Calculated properties

film of MgO(100) on CdCN2(11-20); r²SCAN+rVV10; work of interfacial separation 0.755 J m⁻²; shortest interfacial contact distance 2.32 Å; interface dipole -0.359 eV
AlInP2(112) [zincblende (110)]/Lu2O3(110); r²SCAN+rVV10 with HSE06 band edges; valence-band offset (AlInP2 minus Lu2O3) 1.67 eV; conduction-band offset (AlInP2 minus Lu2O3) -1.86 eV
Au(111)/BiO2(111), fit 2; r²SCAN+rVV10 with HSE06 band edges (remark: this method failed a lab check: a barrier's change between two metals on one substrate); φBn 0.232 eV; φBp 2.08 eV
P63/mmc Co(0001) on R-3c InF3(0001); r²SCAN+rVV10; shortest interfacial contact distance 2.01 Å; interface dipole -0.747 eV
CoB(110)/SnO2(100); r²SCAN+rVV10 with HSE06 band edges (remark: this method failed a lab check: a barrier's change between two metals on one substrate); φBn -0.232 eV; φBp 3.08 eV
CrB-type HfAl in Cmcm, no. 63; r2SCAN; magnetic moment per atom 0.0 μB per atom
film of FeNi(001) on SrTiO3(100); r²SCAN+rVV10 (remark: this method failed a lab check: work of separation); work of interfacial separation 2.10 J m⁻²
interface of In0.375Ga0.625As0.8125Sb0.1875 with AlAs (substrate: In0.49Ga0.51As(001)); HSE06+SOC; conduction-band offset (AlAs minus In0.375Ga0.625As0.8125Sb0.1875) 0.506 eV; valence-band offset (In0.375Ga0.625As0.8125Sb0.1875 minus AlAs) 0.653 eV; theoretical Eg(In0.375Ga0.625As0.8125Sb0.1875) 0.513 eV; theoretical Eg(AlAs) 1.67 eV
film of KCl(100) on orthorhombic BaTiO3(100); r²SCAN+rVV10; work of interfacial separation 0.416 J m⁻²; shortest interfacial contact distance 2.62 Å; interface dipole -0.664 eV
film of TaC(100) on IrO2(110); r²SCAN+rVV10; work of interfacial separation 2.92 J m⁻²; shortest interfacial contact distance 1.97 Å; work function difference (TaC minus IrO2) -2.38 eV
Gd/BP(110) contact; r2SCAN; interface energy E_int -2.07 J m⁻²
monoclinic LiHo2Pt3 in C2/m, no. 12; r2SCAN (remark: 4f moments left out); magnetic moment per atom 0.0 μB per atom